| formula | symmetry | system | functional | result |
|---|---|---|---|---|
| chalcopyrite AgAlTe2 | - | Ru at the Ag position, 25% Ru | r²SCAN | lattice constant a 6.375 Å; unit cell dimension c 11.78 Å; average of the 4 shortest interatomic distances from the doping site 2.588 Å; relative variation of the volume per atom -2.661 % |
| GaMn3N | Pm-3m | Fe at the Ga position, 1 in 7 | GGA-PBEsol | lattice constant a 3.725 Å; average of the 12 shortest interatomic distances from the doping site 2.644 Å; relative variation of the volume per atom 0.176 % |
| Sc2Ga3AlN6 | C2/m | C substituting for N (next to 2 Al, 1 Ga and 3 Sc), 1 in 18 | r²SCAN | lattice constant a 10.07 Å; b 3.072 Å; unit cell dimension c 8.516 Å; average of the 6 shortest interatomic distances from the doping site 2.168 Å; relative variation of the volume per atom 0.835 % |
| Fe3Pt | Pm-3n | Al at the Fe position, 1 in 24 | r²SCAN | lattice constant a 4.726 Å; average of the 14 shortest interatomic distances from the doping site 2.758 Å; relative variation of the volume per atom 0.177 % |
| D022 Al3Ti | - | Sn at the Ti position, 1 in 9 | r²SCAN | lattice constant a 3.881 Å; unit cell dimension c 8.485 Å; average of the 12 shortest interatomic distances from the doping site 2.926 Å; relative variation of the volume per atom 2.066 % |
| HfVO4 | P2/c | - | r²SCAN | lattice constant a 4.847 Å; b 5.115 Å; unit cell dimension c 5.000 Å |
| B6C | R-3m | Ge substituting for B (next to 1 C), 1 in 48 | r²SCAN | lattice constant a 5.605 Å; unit cell dimension c 12.25 Å; d_avg (doped site to nearest atom) 1.786 Å; relative variation of the volume per atom 2.307 % |
| AgZn2Zr3 | P4/mmm | - | r²SCAN | lattice constant a 3.286 Å; unit cell dimension c 10.52 Å |
| InLaMgZn2 | F222 | - | r²SCAN | lattice constant a 6.286 Å; b 11.35 Å; unit cell dimension c 18.95 Å; D_calc 6.024 g/cm3; nearest-neighbor distance averaged over all atoms 2.739 Å; mean La–neighbor distance (16 nearest neighbors) 3.492 Å |
| CdHgSe4Zn2 | Pmm2 | - | r²SCAN | lattice constant a 4.155 Å; b 8.303 Å; unit cell dimension c 5.978 Å |
| Nb2Pd9Pt | P4/mmm | Au at the Pd position (site 3 of 4), 1 in 18 | r²SCAN | lattice constant a 3.956 Å; unit cell dimension c 11.76 Å; average of the 12 shortest interatomic distances from the doping site 2.783 Å; relative variation of the volume per atom 0.787 % |
| IrNiV6 | Pm-3 | Fe at the Ir position, 1 in 4 | r²SCAN | lattice constant a 4.682 Å; average of the 12 shortest interatomic distances from the doping site 2.581 Å; relative variation of the volume per atom -1.182 % |